* alpha-aluminium oxide, complex formed by H at an interstitial site and a native O interstitial, charge 0, spin 1/2, about C1 symmetry, nucleus: O with 4 Al at 1.84 to 2.00 Å, 2.18 Å from the atom with the most spin: DD-PBE0 on HSE06 geometries (remark: this charge is never the stable one) ¹⁷O A_iso -28.2 MHz, ¹⁷O dipolar hyperfine coupling T (A∥ = a_iso + 2T) -7.94 MHz, eQV_zz/h at the ¹⁷O nucleus 2.01 MHz, Voronoi spin population of the atom 0.042 electrons
* low quartz (silicon dioxide), complex formed by Ge at the Si position and N at the O position, charge +1, spin 1, about C1 symmetry, nucleus: O with 2 Si at 1.58 to 1.63 Å, 2.65 Å from the atom with the most spin: PBEsol on HSE06 geometries ¹⁷O A_iso -3.39 MHz, ¹⁷O dipolar hyperfine coupling T (A∥ = a_iso + 2T) -3.98 MHz, eQV_zz/h at the ¹⁷O nucleus -4.51 MHz, Voronoi spin population of the atom 0.050 electrons
* monoclinic hafnium dioxide, Si at the Hf position, charge -1, spin 1/2, about C1 symmetry, nucleus: O with 3 Hf at 2.05 to 2.15 Å, 2.74 Å from the atom with the most spin: DD-PBE0 on HSE06 geometries ¹⁷O A_iso -29.9 MHz, ¹⁷O dipolar hyperfine coupling T (A∥ = a_iso + 2T) -2.98 MHz, eQV_zz/h at the ¹⁷O nucleus -0.85 MHz, Voronoi spin population of the atom 0.036 electrons
* wurtzite zinc(II) oxide in P63mc, no. 186, Sb at the Zn position, charge +2, spin 1/2, about C3v symmetry, nucleus: O with 1 Sb at 1.99 Å and 3 Zn at 2.09 Å, 1.99 Å from the atom with the most spin: HSE06 (remark: this charge is never the stable one) ¹⁷O A_iso -115 MHz, ¹⁷O dipolar hyperfine coupling T (A∥ = a_iso + 2T) -20.6 MHz, eQV_zz/h at the ¹⁷O nucleus -3.93 MHz, asymmetry parameter η 0.00, Voronoi spin population of the atom 0.123 electrons, integrated s spin density inside the atomic PAW sphere 0.013 electrons